| Crystal | Space group | Case | Theory | Remark | Result |
|---|---|---|---|---|---|
| 4H-silicon carbide | - | P<sub>C</sub>–Cl<sub>C</sub> center, 4H polytype, charge -1, spin 1/2, on the hexagonal site of C and the quasi-cubic site of C, about C1 symmetry, nucleus: P with 4 Si at 2.10 to 2.15 Å, part of the defect, 4.85 Å from the atom with the most spin | HSE06 hybrid DFT | probably depends on the cell's size | integrated spin magnetization in the atom's Voronoi volume 0.000 electrons |
| aluminum nitride | - | C<sub>N</sub>–B<sub>Al</sub> center, charge +2, spin 1/2, about Cs symmetry, nucleus: C with 1 N at 1.53 Å, 1 B at 1.54 Å and 2 Al at 2.33 Å, part of the defect and with the most spin | r2SCAN on HSE06 geometries | - | integrated spin magnetization in the atom's Voronoi volume 0.631 electrons |
| m-hafnia | - | W<sub>Hf</sub>–S<sub>O</sub> center, charge +1, spin 1/2, on the O site with 4 Hf at a mean 2.20 Å, about C1 symmetry, nucleus: Hf with 6 O at 2.00 to 2.36 Å and 1 S at 2.48 Å, 3.77 Å from the atom with the most spin | DD-PBE0 on HSE06 geometries | - | integrated spin magnetization in the atom's Voronoi volume 0.009 electrons |
| HZO | Pc | Y<sub>Zr</sub>–C<sub>O</sub> center, polar orthorhombic phase, Hf and Zr in alternate (001) planes, charge 0, spin 1/2, on the O site with 2 Hf and 1 Zr at a mean 2.11 Å, about C1 symmetry, nucleus: Hf with 6 O at 2.05 to 2.24 Å and 1 C at 2.17 Å, 2.17 Å from the atom with the most spin | r2SCAN on HSE06 geometries | this charge is never the stable one | integrated spin magnetization in the atom's Voronoi volume -0.009 electrons |
| indium phosphide | - | V<sub>P</sub>–Se<sub>P</sub> center, charge +1, spin 1/2, about C1 symmetry, nucleus: In with 3 P at 2.55 to 2.60 Å and 1 In at 3.14 Å, with the most spin | DD-PBE0 on HSE06 geometries | this charge is never the stable one | integrated spin magnetization in the atom's Voronoi volume 0.202 electrons |
| zinc-blende SiGe | - | F<sub>i</sub>–B<sub>Si</sub> center, an ordered alloy, charge -1, spin 1/2, about C3v symmetry, nucleus: Ge with 4 Si at 2.39 to 2.40 Å, 3.32 Å from the atom with the most spin, mean of 3 alike | DD-PBE0 on HSE06 geometries | this charge is never the stable one; probably depends on the cell's size | integrated spin magnetization in the atom's Voronoi volume 0.017 electrons |
| rutile germania | P4<sub>2</sub>/mnm | Cu<sub>Ge</sub> center, charge -2, spin 1/2, about C2h symmetry, nucleus: Ge with 6 O at 1.83 to 1.96 Å, 3.38 Å from the atom with the most spin, mean of 2 alike | r2SCAN on HSE06 geometries | - | integrated spin magnetization in the atom's Voronoi volume 0.002 electrons |
| diamond-cubic Ge | Fd-3m | vacancy of Ge next to interstitial F, at the measured lattice, charge -1, spin 1, about Cs symmetry, nucleus: Ge with 4 Ge at 2.45 to 2.50 Å, 2.5 Å from the atom with the most spin, mean of 2 alike | HSE06 hybrid DFT | the ground state is unsure; probably depends on the cell's size | integrated spin magnetization in the atom's Voronoi volume 0.044 electrons; site-projected net spin of s character (PAW sphere) 0.005 electrons; p contribution to the site's PAW-sphere spin magnetisation 0.013 electrons; atomic d spin population ρ<sub>d</sub> (PAW sphere) 0.003 electrons |
| beta-Si3N4 | P63/m | Tc on Si's site, charge -2, spin 1/2, about C1 symmetry, nucleus: Tc with 5 N at 1.96 to 2.45 Å, part of the defect and with the most spin | r2SCAN on HSE06 geometries | - | integrated spin magnetization in the atom's Voronoi volume 0.722 electrons |